Simulation summary

Within GGA-PBEsol, TiAg2 (Cmmm, #65) is found to have a density of states within about 0.2 eV of the Fermi level of 0.905 states/eV per atom, a spin polarisation near the Fermi level of 23.04 %, a shear modulus (Hill average) of 36.66 GPa, a Young's modulus (Hill average) of 99.52 GPa, a Drude plasma energy (mean over directions) of 4.043 eV and a resistivity times mean free path, ρλ (mean over directions) of 11.90 10⁻¹⁶ Ω m². Within BEEF-vdW, LaIrSb2 (P4/nmm) is found to have a density of states within about 0.2 eV of the Fermi level of 0.658 states/eV per atom. Within HSE, Ba2Al7Si (P-4m2, #115) is found to have a density of states within about 0.2 eV of the Fermi level of 0.168 states/eV per atom. SrPdCd4 (P-6m2, #187) (in the SrPdAg4 lattice) was studied in r²SCAN, where its density of states within about 0.2 eV of the Fermi level equals 0.493 states/eV per atom, its Drude plasma energy (mean over directions) equals 6.235 eV, its Drude plasma energy (in the basal plane) equals 5.771 eV, its Drude plasma energy (along c) equals 7.072 eV, its resistivity times mean free path, ρλ (mean over directions) equals 11.28 10⁻¹⁶ Ω m² and its resistivity times mean free path, ρλ (in the basal plane) equals 13.05 10⁻¹⁶ Ω m². Within rVV10, TiReSSe3 (P3m1, #156) is found to have a density of states within about 0.2 eV of the Fermi level of 0.712 states/eV per atom, a spin polarisation near the Fermi level of 37.73 %, a shear modulus (Hill average) of 18.24 GPa, a Young's modulus (Hill average) of 48.60 GPa, an elastic constant C11 of 105.7 GPa and an elastic constant C12 of 67.19 GPa. Ta3Pd (Cmmm, #65) was studied in HSEsol, where its density of states within about 0.2 eV of the Fermi level equals 0.775 states/eV per atom, its mean Fermi velocity equals 4.434 10⁵ m/s, its shear modulus (Hill average) equals 55.34 GPa, its Young's modulus (Hill average) equals 153.2 GPa, its Poisson's ratio (Hill average) equals 0.384 and its longitudinal speed of sound in a polycrystal equals 4.273 km/s. FeNi5 (Cmmm) was studied in r²SCAN, where its density of states within about 0.2 eV of the Fermi level equals 0.687 states/eV per atom, its spin polarisation near the Fermi level equals -55.96 % and its largest spin moment on one atom equals 3.163 μB. Within OFR2, Ta4WN5 (P-6m2, #187) is found to have a density of states within about 0.2 eV of the Fermi level of 0.239 states/eV per atom. Within AM05, La2GaGe (Fm-3m) is found to have a density of states within about 0.2 eV of the Fermi level of 0.745 states/eV per atom and a mean Fermi velocity of 4.296 10⁵ m/s. Within HSE, Ir2TiAl4 (R-3m, #166) (in the Ir2CuAl4 lattice) is found to have a density of states within about 0.2 eV of the Fermi level of 0.219 states/eV per atom. CoGaS (Pmn21) (on the lattice of IrGaS) was studied in GGA-PBEsol, where its density of states within about 0.2 eV of the Fermi level equals 0.568 states/eV per atom. NdGeBi (Cmcm, #63) was studied in HSE, where its density of states within about 0.2 eV of the Fermi level equals 0.314 states/eV per atom, its spin polarisation near the Fermi level equals 8.36 % and its largest spin moment on one atom equals 3.054 μB. Ti3IrCuIn3 (P-6, #174) was studied in GGA-PBEsol, where its density of states within about 0.2 eV of the Fermi level equals 0.802 states/eV per atom, its shear modulus (Hill average) equals 66.93 GPa, its Young's modulus (Hill average) equals 170.2 GPa, its elastic constant C11 equals 205.9 GPa, its elastic constant C12 equals 80.58 GPa and its elastic constant C13 equals 88.32 GPa. Within GGA-PBEsol, WC-type NbN ([11-20]–[0001] shear strain: +1.2%) is found to have a density of states within about 0.2 eV of the Fermi level of 0.125 states/eV per atom, an energy relative to the unstrained cell of 1.120 meV/atom and a shear stress of 2.805 GPa. Within HISS, TiNb2CN2 (I4/mmm, #139) is found to have a density of states within about 0.2 eV of the Fermi level of 0.250 states/eV per atom. Sc2SbBi (P63/mmc, #194) (+1% biaxial strain parallel to (0001)) was studied in WC, where its density of states within about 0.2 eV of the Fermi level equals 0.235 states/eV per atom. Within revTPSS, ordered ScZn0.75Mg0.25 (R-3m, #166) is found to have a density of states within about 0.2 eV of the Fermi level of 0.928 states/eV per atom. Sr4As (Pm-3m, #221) (in the Ba4As lattice) was studied in HISS+SOC (remark: doubtful: the average over energy may be far from the value at the Fermi level itself, and can even change the other way), where its density of states within about 0.2 eV of the Fermi level equals 1.074 states/eV per atom. Within HSE, Hf2PdSb3 (P-4m2, #115) is found to have a density of states within about 0.2 eV of the Fermi level of 0.342 states/eV per atom. Ni2AuGa (Fm-3m, #225) was studied in rSCAN, where its density of states within about 0.2 eV of the Fermi level equals 0.559 states/eV per atom and its mean Fermi velocity equals 5.635 10⁵ m/s. Within WC, Nb2TaRh (P4/mmm, #123) is found to have a density of states within about 0.2 eV of the Fermi level of 0.930 states/eV per atom and a mean Fermi velocity of 3.654 10⁵ m/s. Within optB88-vdW, ZrAuLi2 (Pmm2, #25) is found to have a density of states within about 0.2 eV of the Fermi level of 0.627 states/eV per atom and a mean Fermi velocity of 3.606 10⁵ m/s. Within r2SCAN+SOC, YLiGa (P63/mmc, #194) (pressure: 4 GPa) is found to have a density of states within about 0.2 eV of the Fermi level of 0.916 states/eV per atom. Within HISS, Ag8Al (I4/mmm) (+3% biaxial strain in the (110) plane, other dimensions held) is found to have a density of states within about 0.2 eV of the Fermi level of 0.238 states/eV per atom, an energy relative to the unstrained cell of 17.66 meV/atom and a mean in-plane stress, positive in tension of 4.945 GPa. LiPtIn2 (Fm-3m, #225) was studied in vdW-DF, where its density of states within about 0.2 eV of the Fermi level equals 0.253 states/eV per atom and its mean Fermi velocity equals 10.91 10⁵ m/s. Nb3AlC (Pm-3m, #221) was studied in N12, where its density of states within about 0.2 eV of the Fermi level equals 1.320 states/eV per atom, its shear modulus (Hill average) equals 40.31 GPa, its Young's modulus (Hill average) equals 112.4 GPa, its elastic constant C11 equals 226.5 GPa, its elastic constant C12 equals 153.2 GPa and its elastic constant C44 equals 42.93 GPa. Ti3VCN3 (R3m, #160) was studied in optPBE-vdW, where its density of states within about 0.2 eV of the Fermi level equals 0.426 states/eV per atom. Within OFR2, MnAu2Ga (Fm-3m) is found to have a density of states within about 0.2 eV of the Fermi level of 0.398 states/eV per atom, a mean Fermi velocity of 8.241 10⁵ m/s, a spin polarisation near the Fermi level of -22.97 % and a largest spin moment on one atom of 3.909 μB. Ba2PtAu (Amm2, #38) was studied in r²SCAN, where its density of states within about 0.2 eV of the Fermi level equals 0.542 states/eV per atom and its mean Fermi velocity equals 5.265 10⁵ m/s. Within AM05, ZrPdSn (P63mc, #186) is found to have a density of states within about 0.2 eV of the Fermi level of 0.287 states/eV per atom. Within TPSS, FeCuN (P4/nmm, #129) (pressure: 4 GPa) is found to have a density of states within about 0.2 eV of the Fermi level of 0.930 states/eV per atom, a spin polarisation near the Fermi level of -41.57 % and a largest spin moment on one atom of 2.467 μB. Y3RhZn2 (P4/mmm, #123) was studied in BEEF-vdW, where its density of states within about 0.2 eV of the Fermi level equals 0.756 states/eV per atom.